GFN1-xTB (tight binding) run on willemite-II trisilicon tetranitride [I-43d, no. 220] finished: energy relative to the Fd-3m structure = 37.39 meV/atom
DFT (PBEsol) run on GeO2 [Fm-3m] (remark: doubtful: it includes the strain energy of another functional's geometry) finished: energy relative to the Fd-3m structure = 442.0 meV/atom